At the PBEsol level, Cd3Y3PtCu2 (#189) shows a ΔH_f of -0.47 eV per atom. At the r²SCAN+SOC level, Pb substituting for Mo in W3Mo (C2/m) (1 in 8) shows a mean density of states in a window of roughly ±0.4 eV centred on E_F of 0.419 states/eV per atom.